First-principles data

[r2SCAN with HSE06 band edges] BeCdSi2P4 (space group I-4), Si(Be) center, in the growth that favours it most (remark: further charges may be stable): formation energy with Fermi level in mid gap = 0.67 eV
[r2SCAN with HSE06 band edges] Sr3Mg2Cu2As4 (strontium magnesium copper arsenide) (space group P-3m1), La(Sr) center, site 1a at 0 0 0, in the growth that favours it most (remark: further charges may be stable): formation energy with Fermi level in mid gap = 0.78 eV